Computed values

| formula | theory | remark | energy barrier for the surface reaction from the adsorbed initial state [eV] | TS energy vs. gas-phase reactant [eV] |
|---|---|---|---|---|
| the reaction SiI(CH3)3* → Si(CH3)3* + I* on Mo(110) | optB88-vdW//rev-vdW-DF2 | the same calculation in rev-vdW-DF2 missed its lab check | 0.18 | -0.99 |